Computed values

1. Si: the Si(001) surface with 2 Br and 2 Si added, structure f9dd32: PBEsol ΔE vs. initial structure -0.06 eV